Computed values

WC gives CdZn$_3$S$_2$Se$_2$ (P3m1) ((0001)-plane biaxial strain: -3.6%) an effective mass of electrons of 0.10 m₀.
r²SCAN predicts that cubic InAs (F$\bar{4}$3m) has a computed E$_g$ (direct) of 0.301 eV. In experiments on it, the band gap is 0.36 eV (cubic, 300 K).